Calculated properties

## amorphous In–Ga–O (24 at.% In, 16 at.% Ga and 60 at.% O)
r2SCAN with HSE06's shift results
remark: a learned potential made the glass
n at 633 nm: 2.058